First-principles data

Compound, Symmetry, System, Functional, Remark, Result
orthorhombic titanium disilicide, Fddd, "Rh interstitial migration, axes a < b < c", r²SCAN, -, "Bader charge on Rh in the most stable configuration -2.43 e; m_Rh, lowest-energy state 0.0 μB; relaxation volume in the lowest-energy state 25.6 Å^3; nearest rhodium-silicon separation in the lowest-energy state 2.19 angstrom; nearest rhodium-titanium separation in the lowest-energy state 2.61 angstrom"
one Rh atom adsorbed on freestanding graphene with an SW defect, -, where it lands, r²SCAN+rVV10, the atom heals the defect, Bader partial charge of rhodium 0.33 e; μ_Rh (Hirshfeld) 0.86 μB; M_tot 1 μB; d_min(Rh–C) 2.28 angstrom
amorphous W64B20N16 with one added Rh atom, -, "relaxed from the largest voids, mean over sites", r²SCAN, a learned potential made the glass, "net Bader charge on Rh in the relaxed resting position -0.57 e; volume of the Bader basin of Rh at its resting site 15.3 Å^3; magnetic moment of Rh at rest 0.0 μB; shortest Rh–X distance (X = any atom), relaxed geometry 2.08 angstrom"
pristine Rh(111), -, "surface Rh atom (bonded to 9 Rh, and to N of the adsorbate; 0.2 Å above the adsorbate-free surface's top heavy atom) beside reacted N2O (split into N2 (on Rh) and O (on Rh)), coverage 1.01 per nm²", r²SCAN on r²SCAN+rVV10 geometries, other products may be lower, "Rh Bader charge (ground state) 0.15 e; Q_Bader of Rh (final state, incl. core-hole charge) 0.02 e"
"single Rh adatom on free-standing monolayer h-BN with an H-terminated six-atom ring vacancy (6 rim atoms, one H each)", -, where it lands, r²SCAN+rVV10, -, Bader partial charge of rhodium 0.12 e; μ_Rh (Hirshfeld) 0.93 μB; M_tot 1 μB; d_min(Rh–N) 2.18 angstrom; d_min(Rh–B) 2.20 angstrom
W, Im-3m, Rh on W's site at the top of the slip by 1/2[11-1] on (112), r²SCAN, -, "Bader charge on Rh at the site closest to the fault plane -0.88 e; d_min(Rh–X) at the site nearest the fault plane, X = any neighboring atom 2.648 angstrom; Bader charge of Rh far from the fault -0.85 e; Rh nearest-neighbour distance far from the fault plane 2.765 angstrom; defect relaxation volume away from the fault, in the bulk-like region -1.6 Å^3"
Ag, Fm-3m, Rh on Ag's site at the top of the slip by 1/6[11-2] on (111), r²SCAN, -, "Bader charge on Rh at the site closest to the fault plane -0.24 e; d_min(Rh–X) at the site nearest the fault plane, X = any neighboring atom 2.8 angstrom; Bader charge of Rh far from the fault -0.24 e; Rh nearest-neighbour distance far from the fault plane 2.866 angstrom; defect relaxation volume away from the fault, in the bulk-like region -4.6 Å^3"
one Rh atom on free-standing pristine monolayer 1H-WS2, -, where it lands, r²SCAN+rVV10, -, Bader partial charge of rhodium 0.25 e; μ_Rh (Hirshfeld) 0.71 μB; M_tot 1 μB; d_min(Rh–S) 2.25 angstrom; d_min(Rh–W) 2.73 angstrom
single Rh atom on free-standing monolayer 1H-MoS2 with one S of the top layer substituted by O, -, where it lands from below, r²SCAN+rVV10, -, Bader partial charge of rhodium 0.28 e; μ_Rh (Hirshfeld) 0.65 μB; M_tot 1 μB; d_min(Rh–S) 2.25 angstrom; d_min(Rh–Mo) 2.73 angstrom
amorphous W2N with one added Rh atom, -, "relaxed from the largest voids, mean over sites", r²SCAN, a learned potential made the glass, "QTAIM charge of Rh at the saddle point of the hop with the smallest migration barrier -0.33 e; atomic volume of Rh from Bader analysis, saddle point of the easiest hop 17.3 Å^3; Rh magmom at the transition state of the easiest hop 0.0 μB; d_min(Rh–X), X = any atom, at the lowest-energy-barrier saddle point 2.19 angstrom"
Rh at an W site in a-WSi2, -, mean over sites, r²SCAN, a learned potential made the glass, "Bader partial charge of rhodium -1.01 e; volume of the Bader basin of Rh 17.1 Å^3; magnetic moment of the rhodium atom, m(Rh) 0.0 μB; NN distance around Rh 2.35 angstrom"
amorphous InGaZnO4 with one added Rh atom, -, "charge +2, mean over cells", r²SCAN, a learned potential made the glass, Bader charge of Rh at the migration saddle point 0.91 e; N↑ − N↓ at the saddle point of migration 1 μB; Rh nearest-neighbor distance at the top of the migration barrier 1.95 angstrom; strain energy of the glass at the transition state of migration 3.41 eV
Rh at an Hf site in a-Hf41Si11N48, -, mean over sites, r²SCAN, a learned potential made the glass, "Bader partial charge of rhodium -0.26 e; volume of the Bader basin of Rh 18.9 Å^3; magnetic moment of the rhodium atom, m(Rh) 0.0 μB; NN distance around Rh 2.16 angstrom"
an extra Rh atom in amorphous Al2O3, -, "charge +2, mean over cells' lowest sites", r²SCAN, a learned potential made the glass, Bader partial charge of rhodium 0.91 e; M_tot 1 μB
Rh at an Ti site in a-Ti47N33O20, -, mean over sites, r²SCAN, a learned potential made the glass, "Bader partial charge of rhodium 0.07 e; volume of the Bader basin of Rh 15.7 Å^3; magnetic moment of the rhodium atom, m(Rh) 0.0 μB; NN distance around Rh 2.04 angstrom"
Rh on Ta's site in amorphous Ta39Al14N47, -, mean over sites, r²SCAN, a learned potential made the glass, "Bader partial charge of rhodium -0.18 e; volume of the Bader basin of Rh 18.1 Å^3; magnetic moment of the rhodium atom, m(Rh) 0.0 μB; NN distance around Rh 2.06 angstrom"